First-principles data

transition-state theory with Eckart tunneling on PW6B95-D3(BJ)//ωB97X-D3(BJ) predicts that the gas-phase silylation Ni(tmeda)Cl2 + SiH4 → Ni(tmeda)(SiH3)Cl + HCl (tmeda: tetramethylethylenediamine) (remark: not checked against measurements; needs a change of spin, so may be far slower) has a triplet-channel log₁₀[k∞(100 °C)/(cm³ molecule⁻¹ s⁻¹)] of -33.9, a triplet-channel log₁₀[k∞(200 °C)/(cm³ molecule⁻¹ s⁻¹)] of -29.6, a triplet-channel log₁₀[k∞(300 °C)/(cm³ molecule⁻¹ s⁻¹)] of -26.7 and a triplet-channel log₁₀[k∞(400 °C)/(cm³ molecule⁻¹ s⁻¹)] of -24.6. HSE06 hybrid DFT gives Ce on Ge's site in alpha-quartz GeO2 (with the pure elements as reservoirs) (remark: a hybrid suits this metal reservoir poorly; not checked against measurements) a formation energy with the Fermi level at midgap of -4.06 eV, a most stable charge state with the Fermi level at midgap of 0.00 e, a formation energy (charge +2, Fermi level at VBM) of -5.93 eV, a formation energy (charge +1, Fermi level at VBM) of -5.06 eV, a formation energy (charge 0, Fermi level at VBM) of -4.06 eV and a formation energy (charge -1, Fermi level at VBM) of 0.69 eV. HSE06 hybrid DFT predicts that P on Si's site next to Ti on Hf's site in HfSiO4 (I41/amd) (charge -3, spin 1, about C1 symmetry, nucleus: Si with 4 O at 1.60 to 1.63 Å, 3.49 Å from the atom with the most spin) has an atomic spin population (Voronoi partitioning) of 0.005 electrons, a s-projected spin magnetization within the atom's PAW sphere of 0.001 electrons, a p-orbital spin population in the atom's PAW sphere of 0.002 electrons and a Nd↑ − Nd↓ in the atom's PAW sphere of 0.001 electrons. harmonic transition-state theory on rev-vdW-DF2 predicts that the dissociation of adsorbed CH3CH2I into adsorbed CH2CH2I and H on C2H5-precovered Ru(0001) (4.9 C2H5 per nm²) (surface cell area 1.02 nm²) (remark: this method missed its lab check on clean surfaces' barriers; the layer has a lower arrangement that the search missed; the barrier may be too high, as the path starts above the reactants' lowest state; the search may have missed a lower arrangement of the layer; any barrier to entering the layer is left out) has a log10 of the reactive sticking coefficient at 300 °C, neglecting site blocking by the layer of -5.9. PBEsol on rescaled r2SCAN geometries gives carbon at an interstitial site (C_i) in VSi2 (No. 180) (lowest-energy site, C coordinated by 4 Si and 4 V, C referenced to diamond) (remark: not checked against measurements) an E_sol (no ZPE) of 2.74 eV. PBE0-D3(BJ)//ωB97X-D3(BJ) gives the gas-phase ligand exchange TaCp(CO)4 + AlCl3 → TaCl(CO)4 + AlCpCl2 (remark: not checked against measurements) an enthalpy change of the reaction at 298 K of 135.2 kJ mol⁻¹. HSE06 hybrid DFT predicts that O at an interstitial site in amorphous In-Ga-Zn oxide (In:Ga:Zn = 2:1:1 at. ratio) (at a site where it relaxes in charge state 0 to a peroxide ion, with O–In bonds of 2.25, 2.27 and 2.28 Å on one O and 2.15 and 2.59 Å on the other) (remark: a learned potential made the glass; not checked against measurements, and a related check on crystals missed; a single hole may be bound too weakly; one site in one model; a lower form of another sort isn't counted) has an effective correlation energy U of -0.56 eV. r2SCAN+rVV10 predicts that initially bare tetragonal SrTiO3(001), SrO-ended, after replacing 5.0 O per nm² by S (1.21 nm² surface cell) has a ΔV_vac relative to the unmodified surface, referenced to the bulk-like potential in the slab interior of 2.80 eV.